DFT results

Crystal	Space group	Method	Remark	Result
Ba2CuUO6	I4/mmm	r²SCAN+U	the magnetic order is undecided	largest atomic moment 0.65 μB; magnetisation 0.08 T; lead of parallel spins over the best other order 0.0 meV per magnetic atom
AlTeI	P21/m	diffusion Monte Carlo on cohesion (with LDA's fixed nodes, against r²SCAN+rVV10)	-	correction by diffusion Monte Carlo to the cohesive energy -0.10 eV per atom
Li3InBr6	C2/c	HSE06	-	calculated band gap 3.9 eV
La3YO6	Pm	r²SCAN	-	net moment 0.0 μB/atom